crystal & symmetry & method & result \\
\hline
MnCoNiSi & F-43m, cubic & r²SCAN & total magnetic moment per atom 1.47 μ_B/atom \\
Co$_7$Ge$_4$ & Cm, monoclinic & r²SCAN & atomic volume 12.2 A^3/atom \\